With transition-state theory on r2SCAN+rVV10 (no better than guessing on published processes), we obtain for the initial uptake of bis(ethylbenzene)molybdenum after the inhibitor pyridine (100 Pa; a layer with a one-molecule gap in each cell wherever it stays) on bare TiN(100) vs. amorphous Al2O3 (7.2 OH nm⁻²) (partial pressure of the precursor: 10 Pa) (remark: this method missed its lab check on sticking probabilities; first steps on ideal surfaces, not a film's selectivity; one patch of a glass that a learned potential made; the slab has a lower form; this approach missed its lab check on selectivity; uptake on Al2O3 may be too low; uptake on TiN(100) is rough) a log10 of the uptake rate on TiN(100) over that on Al2O3 (150 °C) of -12.5.